First-principles data

MgO in Fm-3m, Na on Mg's site next to interstitial H, charge -1, spin 1/2, about C3v symmetry, nucleus: Mg with 6 O at 1.98 to 2.12 Å, 3.53 Å from the atom with the most spin, mean of 3 alike by DFT-HSE06 (remark: this charge is never the stable one; the isotropic part lacks core polarization) -> isotropic ²⁵Mg hyperfine coupling a -0.93 MHz, axial ²⁵Mg hyperfine coupling b (A∥ = a + 2b) -0.18 MHz
β-Si3N4(0001) with respective NH2 and NH surface densities of 6.0 and 6.0 nm⁻², reaction N-H* + SiMe2Cl2 → N-SiMe2Cl* + HCl (first ligand exchange), simulation cell of area 1.50 nm² by HSE06-D3(BJ)//r²SCAN+rVV10 (remark: r2SCAN+rVV10 missed its lab check on barriers) -> activation barrier (from the adsorbed state) 0.67 eV, transition-state energy (relative to the separated reactants) 0.14 eV
reaction Pt(CH3)(cod)* → Pt(cod)* + CH3* on Pt(111), cod: 1,5-cyclooctadiene by optB88-vdW//rev-vdW-DF2 (remark: this method puts whole depositions too far uphill) -> reaction energy (each species adsorbed separately) -0.84 eV
heavily magnesium-doped 3C-SiC (F-43m, doping concentration 3.0×10²¹ cm⁻³, 6.25% C-site substitution), neutral dopants in a periodic supercell, lattice constants fixed at the undoped r2SCAN values, 3m site symmetry, without SOC by DFT-r2SCAN (remark: not checked against measurements; another form is close in energy, and other methods may prefer it; one dopant per cell can't show mixed charge states) -> number of free carriers per dopant in the host's bands 0.00
addition of C9H7NO to [WO3(OH)]⁻ in water to give [WO2(C9H6NO)(OH)2]⁻, ligand, in any protonation state: 8-hydroxyquinolinate by PBE0-D3(BJ)/SMD//B3LYP-D4 with no outer waters (remark: not checked against measurements, and ωB97M-V/SMD's mean absolute error on binding constants is 9.3 log units) -> log10 of the equilibrium constant at 25 °C 2.2
2H-aluminum nitride, P replacing Al, q = 0, C3v by RPBE at r²SCAN's lattice -> mean distance from P to 3 N neighbours (for the defect's P) 1.784 Å
cubic Ni3Si (trinickel silicide) in Pm-3m, no. 221, interstitial Ru by DFT-r2SCAN (remark: not checked against measurements; it pushes an atom of Ni off its site) -> solution energy (against bulk Ru) 4.43 eV
rhombohedral LaAlO3 in R-3c, interstitial P by DFT-r2SCAN -> Bader charge of the P atom (defect charge +5) 3.90 e, Bader charge of the P atom (defect charge +3) 2.38 e, Bader charge of the P atom (defect charge +1) 0.93 e, Bader charge of the P atom (defect charge -1) -0.40 e
CoCl2 adsorbed on Si-terminated CoSi2(111) precovered with 6.3 I per nm², 1.12 nm² cell by rev-vdW-DF2 (remark: this method missed its lab check on clean surfaces; the layer rearranges into a lower form than its reference) -> adsorption energy (negative if bound) -2.74 eV, change in adsorption energy from the clean surface (positive if weaker) 0.82 eV
Hf(CpH)(NH2) adsorbed on Hf/N-terminated HfN(100) by RPBE//rev-vdW-DF2 (remark: the same calculation in rev-vdW-DF2 missed its lab check) -> formation energy (against Hf(s), CH4(g), NH3(g) and H2(g)) 5.26 eV
amorphous In-Ga-Zn oxide (In:Ga:Zn = 1:2:1), Zn atom (neighbours O at 1.90, 2.00, 2.01 and 2.08 Å; nearest metal Ga at 2.79 Å; 2.09 Å from the defect) at an O vacancy (charge +2; the missing O was bonded to 1 In and 2 Zn; nearest metals Zn at 2.0 Å, In at 2.0 Å, Zn at 2.1 Å, Ga at 3.5 Å and In at 3.7 Å) by r²SCAN ΔSCF (remark: not checked against measurements; a learned potential made the glass; includes a lasting rearrangement of the glass; without the cell's charged background, about 0.2 eV higher per unit of positive charge) -> core-level Zn 2p binding-energy shift (relative to its element's mean in the defect-free film) 0.90 eV
gaseous P(NH2), name: amidophosphorus by binary-encounter-Bethe (BEB) theory on G0W0 levels//ωB97X-D3(BJ) (remark: not checked against measurements; a ground state's spin is unsure) -> electron-impact ionization rate coefficient (Maxwellian electrons, kT = 2 eV) 4.8e-16 m³/s, electron-impact ionization rate coefficient (Maxwellian electrons, kT = 3 eV) 2.8e-15 m³/s, electron-impact ionization rate coefficient (Maxwellian electrons, kT = 5 eV) 1.4e-14 m³/s, electron-impact ionization rate coefficient (Maxwellian electrons, kT = 10 eV) 5.8e-14 m³/s
loss of one H atom from adsorbed AlH(CH3)Cl to the surface, forming Al(CH3)Cl* and H*, on Al-terminated NiAl(100) by r²SCAN+rVV10//rev-vdW-DF2 (remark: the same calculation in rev-vdW-DF2 missed its lab check) -> activation barrier from the adsorbed reactant 0.47 eV, energy of the transition state relative to the gas-phase reactant -2.31 eV
amorphous Ga-Zn oxide (Ga:Zn = 1:1), O atom (bonded to 1 Ga and 3 Zn; 2.75 Å from the defect) at an O vacancy (charge +2; the missing O was bonded to 2 Ga and 1 Zn; nearest metals Zn at 1.6 Å, Ga at 2.2 Å, Ga at 2.6 Å, Zn at 3.2 Å and Ga at 3.3 Å) by LAK on r²SCAN geometries (remark: such values missed their lab check; a learned potential made the glass; includes a lasting rearrangement of the glass) -> quadrupole coupling C_Q of ¹⁷O 1.39 MHz
amorphous oxide with a metal composition of In:Ga:Zn = 1:1:2, O atom (bonded to 3 Zn; to 1 In and 3 Zn without the defect; 3.46 Å from the defect) at an O vacancy (charge +2; the missing O was bonded to 1 Ga and 3 Zn; nearest metals Zn at 2.2 Å, Zn at 2.3 Å, Zn at 2.3 Å, Ga at 2.7 Å and Zn at 3.2 Å) by HSE06 on r²SCAN geometries (remark: such values missed their lab check; a learned potential made the glass) -> quadrupole coupling C_Q of ¹⁷O 2.11 MHz
beta-gallium(III) oxide, Au replacing Ga, charge +1, spin 1/2, on the Ga site with 6 O at a mean 2.00 Å, about C1 symmetry, nucleus: O with 3 Ga at 1.87 to 2.05 Å and 1 Au at 2.25 Å, 2.25 Å from the atom with the most spin by DD-PBE0 on HSE06 geometries -> isotropic ¹⁷O hyperfine coupling a -76.7 MHz, axial ¹⁷O hyperfine coupling b (A∥ = a + 2b) -32.2 MHz, quadrupole coupling eQVzz/h of ¹⁷O -1.97 MHz, net spin on the atom (in its Voronoi cell) 0.189 electrons
O vacancy with added 2 F near the interface of nitrided SiO2 on the polar faces of 4H-SiC, 0.9 Å into the amorphous SiO2 from interface 1, the Si face, (0001), of 4H-SiC against nitrided SiO2 by HISS (remark: one site in one model; shallow levels aren't counted) -> stable charge across the gap of 4H-SiC 0.00 e
hydroxylated rutile SnO2(110) with terminal OH at 4.7 nm⁻² and bridging OH at 4.7 nm⁻², reaction O-H* + InMe2(dmp) → O-InMe(dmp)* + CH4 (first ligand exchange; dmp = 3-dimethylaminopropyl), surface supercell of 1.29 nm² by r²SCAN+rVV10 (remark: other bonds change too; sensitive to the slab's thickness) -> H-C distance at the transition state (a bond that the reaction forms) 1.45 Å, In-O distance at the transition state (a bond that the reaction forms) 2.19 Å, O-H distance at the transition state (a bond that the reaction breaks) 1.19 Å, In-C distance at the transition state (a bond that the reaction breaks) 2.36 Å, lower bound on the transition state's imaginary frequency 929 cm-1
amorphous oxide with a metal composition of In:Ga:Zn = 3:2:1, O atom (bonded to 1 In and 2 Ga; to 2 In and 2 Ga without the defect; 2.87 Å from the defect) at an O vacancy with one H 6.8 Å away (charge +1; as H on metal; the missing O was bonded to 2 In, 1 Ga and 1 Zn; the metals nearest to the vacant site are Zn at 1.9 Å, In at 1.9 Å, Ga at 2.3 Å, In at 2.5 Å and In at 3.4 Å) by DFT-r2SCAN (remark: such values missed their lab check; a learned potential made the glass; includes a lasting rearrangement of the glass) -> quadrupole coupling C_Q of ¹⁷O 4.58 MHz, field-gradient asymmetry η 0.61
cubic RuSi (ruthenium monosilicide) in Pm-3m, no. 221, Sb_i diffusion by DFT-r2SCAN -> magnetic moment of Sb (in the lowest state) 0 μB, relaxation volume (in the lowest state) 34.2 Å³, shortest Sb-Ru distance (in the lowest state) 2.62 Å, shortest Sb-Si distance (in the lowest state) 2.79 Å
bimolecular gas-phase exchange SiHI2CH3 + Al(CH3)3 → SiI2(CH3)2 + AlH(CH3)2 by CCSD(T)//ωB97X-D3(BJ) (remark: not checked against measurements) -> reaction enthalpy at 298 K -13.0 kJ/mol
indium gallium oxide (amorphous, 1 In per 5 Ga), O atom (neighbours Ga at 1.87 Å (which has 4 O), Ga at 1.88 Å (4 O), Ga at 1.97 Å (4 O); 1.99 Å from the defect) at an O vacancy (charge +2; the missing O was bonded to 1 In and 2 Ga; nearest metals Ga at 2.1 Å, Ga at 2.3 Å, In at 2.4 Å, Ga at 3.1 Å and Ga at 3.2 Å) by HSE06 ΔSCF on r²SCAN geometries (remark: not checked against measurements; a learned potential made the glass; includes a lasting rearrangement of the glass; without the cell's charged background, about 0.2 eV higher per unit of positive charge) -> core-level O 1s binding-energy shift (relative to its element's mean in the defect-free film) 0.58 eV
O vacancy capturing one H in amorphous Ga-Zn-O (Ga:Zn = 2:1), mean value over the sites by HISS + transition-state theory with r²SCAN prefactors (remark: a learned potential made the glass; not checked against measurements) -> log10 of the lowest-barrier hop's rate per second (charge +1, H moves among the metals, at 100 °C) -14.4, log10 of the lowest-barrier hop's rate per second (charge +1, H moves among the metals, at 250 °C) -6.5, log10 of the lowest-barrier hop's rate per second (charge +1, H moves among the metals, at 400 °C) -2.1
clean (0001) face of α-Al2O3, recoil ejection of O from the surface, O bound to the surface by 3 O-Al bonds and 0.14 Å lower than the top atom of the slab, kicked 50° off the outward normal along a random unobstructed azimuth, 1.37 nm² lateral cell, 0 K by RPBE on r²SCAN geometries (remark: not checked against measurements) -> frozen-atom removal energy (to take neutral O far away with every atom frozen) 8.45 eV
substitutional Ga at the Ni site 0.1 Å below the Ni/Si-terminated NiSi(010) surface, unit cell with b < a < c, Ga leaves the site during geometry optimization by RPBE on rescaled rev-vdW-DF2 geometries (remark: the same calculation in rev-vdW-DF2 missed its lab check on pure metals) -> substitution energy (Ga taken from gaseous GaH3 minus 3/2 H2, Ni returned to ferromagnetic solid Ni) -0.74 eV, segregation energy (from the like site 5.0 Å deep, negative if this site is favored) -1.97 eV
amorphous oxide with a metal composition of In:Ga:Zn = 1:3:6, O atom (bonded to 1 Ga and 3 Zn at 1.86 to 2.09 Å), defect-free, melt-quenched sample 8 by r²SCAN with semicore states (remark: such values missed their lab check; a learned potential made the glass) -> quadrupole coupling C_Q of ¹⁷O -3.05 MHz
IrAl in Pm-3m, He trapped at a vacancy of Ir, He next to 8 Al and 6 Ir by RPBE on rescaled r²SCAN geometries (remark: not checked against measurements; the real crystal is probably full of vacancies, unlike this ideal one) -> binding energy of interstitial He to the vacancy (positive if they attract, without zero-point energy) 4.08 eV, binding energy of interstitial He to the vacancy (positive if they attract, with zero-point energy from r2SCAN) 4.12 eV
dissociation of adsorbed O2 into 2 adsorbed O on Rh(111) precovered with 2.5 N,N'-dimethylacetamidinate per nm², 1.57 nm² cell, Me-amd: N,N'-dimethylacetamidinate by RPBE//rev-vdW-DF2 (remark: not checked against measurements) -> reaction energy (each species adsorbed separately) -2.40 eV
the gas-phase protolysis Ti(N(CH3)2)3Cp + CH3OH → Ti(N(CH3)2)2(CH3O)Cp + HN(CH3)2 by PW6B95-D3(BJ)//ωB97X-D3(BJ) (remark: the same calculation in ωB97M-V missed its lab check on transition metals' reaction enthalpies) -> reaction enthalpy at 298 K -67.3 kJ/mol
near-interface Si vacancy in a pseudomorphic Si0.5Ge0.5/Si(001) heterostructure, d = 2.0 Å into Si from interface 1, 4 bonded Si neighbours by DFT-HSE06 (remark: one site in one model; one charge is only metastable; a nearby site is lower; a lower state of another sort isn't counted; this method missed its lab check) -> mass-weighted displacement ΔQ between the charge states (+2/0) 7.3 amu^½ Å
initially clean GaN(10-10) with 2.0 nm⁻² of N replaced, each by 3 Br, reaction N(surface) + 3/2 Br2(g) → 3 Br(surface) + 1/2 N2(g), cell area 0.99 nm² by HSE06//r²SCAN+rVV10 (remark: not checked against measurements) -> mean reaction energy (from zero up to this coverage) -4.47 eV
amorphous InGaZnO4 surface carrying 6.9 × 10¹⁴ OH/cm², band of the Al-O stretch of O bonded to Al, Ga and Zn (mixed with the skeletal bend at Ga bonded to five O; one mode per cell) at the reacting site before the step O-AlMe(OiPr)* + H2O → O-Al(OH)(OiPr)* + CH4 (earlier: AlMe2(OiPr) monomer binds at O-H and loses Me as CH4), simulation cell of 1.2 nm² by r²SCAN+rVV10 (remark: not checked against measurements; one small patch, and a learned potential made the glass) -> infrared intensity (per cell, field normal to the surface) 81 km/mol